Simulation summary

r2SCAN predicts that Be<sub>2</sub>V<sub>4</sub>C<sub>5</sub> [P-3m1, #164] has a bulk modulus B<sub>0</sub> of 290 GPa.
Boltzmann equation in r2SCAN predicts that GaZnLiGeP<sub>2</sub>S<sub>2</sub> [P2, #3] has a ratio of coherence conductivity κ<sub>c</sub> to total lattice thermal conductivity κ<sub>L</sub> at room temperature (BTE with the r2SCAN functional) of 0.87 %, a ratio of the largest to the smallest principal lattice thermal conductivity at room temperature calculated with r2SCAN of 3.7, a lattice thermal conductivity along the least conductive direction at room temperature (r2SCAN) of 6.16 W/(m K), a mean fractional phonon linewidth ⟨Γ/ω⟩ at room temperature from r²SCAN of 0.8 % and an average κ<sub>L</sub> at room temperature (BTE, r2SCAN) of 17.06 W/(m K).
r2SCAN gives Fe<sub>2</sub>GeS<sub>4</sub> [I-4, #82] a highest magnetic moment on any atom of 3.16 Bohr magnetons, a saturation magnetisation μ_0M_s of 0.00 T and an energetic preference for ferromagnetism over the lowest-lying alternative ordering of -188 meV per magnetic atom. Experiment gives Fe2GeS4 (phase not stated) an ordered moment of 3.98 μB (for Fe, 4.2 K, Fe I site).
HSE06 gives Sc<sub>4</sub>C<sub>3</sub> [I-43d, #220] a calculated E<sub>g</sub> (direct) of 1.03 eV, a ρ of 3.85 g/cm^3 and an energy relative to the most stable decomposition products of -39 meV atom⁻¹.
HSE06 predicts that Ba3Sr2Co2N4 [P21/c] has a calculated band-gap energy of 0.90 eV.
r2SCAN gives Cd<sub>2</sub>Ge<sub>2</sub>AsP<sub>3</sub> [C2, #5] a calculated band-gap energy of 0.95 eV.
r2SCAN gives Fe3Zn [Pm-3m] an atomic volume of 12.1 Å³ per atom.
r2SCAN+rVV10 predicts that Bi<sub>3</sub>Rh [Pnma, #62] has a bulk modulus B<sub>0</sub> of 50 GPa.
PBEsol predicts that Au<sub>4</sub>Ta<sub>5</sub>Mg<sub>3</sub> [P4/mmm, #123] has an atomic volume of 17.5 Å³ per atom.
r2SCAN predicts that Ga<sub>3</sub>Ni<sub>8</sub>TiMg<sub>3</sub>Ge [Pm-3m, #221] has a ρ of 7.24 g/cm^3, an energy relative to the most stable decomposition products of 57 meV atom⁻¹, a cohesive energy of 4.06 eV atom⁻¹ and a DOS at the Fermi level of 0.58 per eV per atom.
PBEsol gives the (111) surface of Ag3In8Ga [C2] a specific surface energy of 0.63 J/m^2.
r2SCAN gives ZrBiBaCs<sub>3</sub>Te<sub>3</sub> [P2<sub>1</sub>/c, #14] an atomic volume of 51.9 Å³ per atom.